DFT results

PBE+D3(BJ) run on ordered Ga0.2Al0.8P in Imm2 finished: hole mass (harmonic mean over directions) = 0.323 m_e
DFT-PBE run on BrGe2N in Pmn21 (remark: doubtful) finished: hole mass (harmonic mean over directions) = 0.885 m_e
DFT-PBEsol run on Au4OS in P-43m finished: hole mass (harmonic mean over directions) = 0.264 m_e, shear modulus (Hill average) = 2.99 GPa, Young's modulus (Hill average) = 8.89 GPa, elastic constant C11 = 106.1 GPa, elastic constant C12 = 99.07 GPa, elastic constant C44 = 2.69 GPa
DFT-PBEsol run on Cs2PbSe3 in C2/m, at 3 GPa (remark: doubtful: the gap is so narrow that the bands may be inverted) finished: hole mass (harmonic mean over directions) = 0.515 m_e
PBE+D3(BJ) run on AlGa3In3P7 in R3m finished: hole mass (harmonic mean over directions) = 0.183 m_e
DFT (LDA) run on ordered Ga0.25Al0.75As0.25Sb0.75 in Cm finished: hole mass (harmonic mean over directions) = 0.140 m_e
WC run on Ba3Nb2O9Sr in P63/mmc, at 6 GPa finished: hole mass (harmonic mean over directions) = 2.232 m_e
DFT-PBEsol run on O6PbSrTi2 in P4mm, on the lattice of BaSrTi2O6 (remark: doubtful) finished: hole mass (harmonic mean over directions) = 1.571 m_e
DFT-PBEsol run on ordered AlP0.5As0.5 in P3m1, -1.5% biaxial strain in the (11-20) plane finished: hole mass (harmonic mean over directions) = 0.359 m_e, energy relative to the unstrained cell = 4.825 meV/atom, mean in-plane stress, positive in tension = -2.332 GPa
DFT-PBE run on ordered Ga0.25Al0.75N in Cm, -1% biaxial strain in the (001) plane finished: hole mass (harmonic mean over directions) = 0.683 m_e
DFT-PBEsol run on M'-yttrium orthotantalate in P2/c, -3.6% biaxial strain in the (001) plane, other dimensions held finished: hole mass (harmonic mean over directions) = 1.892 m_e, mean in-plane stress, positive in tension = -15.74 GPa
DFT-PBEsol run on ordered Ba0.5Sr0.5TiO3 in R3m, -1% biaxial strain in the (0001) plane (remark: doubtful) finished: hole mass (harmonic mean over directions) = 1.121 m_e